We ran LDA on Rb2AsPS4 (space group P1) (remark: doubtful) and found that its hole conductivity effective mass (directional harmonic mean) is 1.607 mₑ. When CdMgO2 (space group I-42d) is calculated with GGA-PBEsol, the hole conductivity effective mass (directional harmonic mean) is 0.820 mₑ, the polycrystalline shear modulus in the Voigt-Reuss-Hill approximation is 30.34 GPa, the Young's modulus E in the Hill approximation is 83.56 GPa, the relative energy E_rel (reference: R-3m structure) is 47.92 meV atom⁻¹ and the Hill-averaged Poisson ratio is 0.377. When ZnFr2H4 (space group I4/mmm) is calculated with r²SCAN, the hole conductivity effective mass (directional harmonic mean) is 1.165 mₑ. When Al5In2As4P3 (space group R3m) is calculated with r²SCAN, the hole conductivity effective mass (directional harmonic mean) is 0.309 mₑ. When AgCaSbO4 (space group I-4) is calculated with PBEsol+D3(BJ), the hole conductivity effective mass (directional harmonic mean) is 5.370 mₑ. When ZnLiSeCl (space group R3m) is calculated with TASK (remark: doubtful), the hole conductivity effective mass (directional harmonic mean) is 0.411 mₑ. When AgAlTe2 (space group P-4m2) is calculated with LAK, the hole conductivity effective mass (directional harmonic mean) is 0.314 mₑ. When aluminum arsenate (space group P21) is calculated with r²SCAN (remark: doubtful), the hole conductivity effective mass (directional harmonic mean) is 3.513 mₑ. When Zn2CsRbAsP (space group C2/m) is calculated with HLE16, the hole conductivity effective mass (directional harmonic mean) is 0.244 mₑ. We ran rMGGAC on Zn3CdMgTe5 (space group R3m) and found that its hole conductivity effective mass (directional harmonic mean) is 0.441 mₑ. We ran GGA-PBEsol on SrLiAs (space group P63/mmc) and found that its hole conductivity effective mass (directional harmonic mean) is 0.198 mₑ, its polycrystalline shear modulus in the Voigt-Reuss-Hill approximation is 35.68 GPa, its Young's modulus E in the Hill approximation is 83.82 GPa, its elastic constant C11 is 99.64 GPa and its elastic constant C12 is 18.16 GPa. When ZnTl2SiTe4 (space group I-42m) is calculated with HSE, the hole conductivity effective mass (directional harmonic mean) is 0.504 mₑ. When Sn3Ba4GeO12 (space group P1) is calculated with HSE, the hole conductivity effective mass (directional harmonic mean) is 3.773 mₑ. When ScRbS2O8 (space group P-3m1) is calculated with r²SCAN (remark: doubtful), the hole conductivity effective mass (directional harmonic mean) is 3.326 mₑ. We ran r²SCAN on IrLiS2 (space group P63/mmc) and found that its hole conductivity effective mass (directional harmonic mean) is 1.172 mₑ. When MgB2O4 (space group C2/c) is calculated with vdW-DF2 (remark: doubtful), the hole conductivity effective mass (directional harmonic mean) is 3.783 mₑ.